Task: estimate the DFT-r2SCAN result for Fe-57 Mossbauer data on FeLi4H6 (space group Im-3m, No. 229).
Answer: Fe Mössbauer shift δ (w.r.t. alpha-Fe) 0.04 mm/s and Mössbauer quadrupole splitting of iron 0.00 mm/s

Q: What does DFT-r2SCAN give for Zn2FeV (space group I4/mmm, No. 139)?
A: The avg. Bader charge (V) is 0.79 e, the avg. Bader charge (Fe) is -0.32 e and the avg. Bader charge (Zn) is -0.23 e.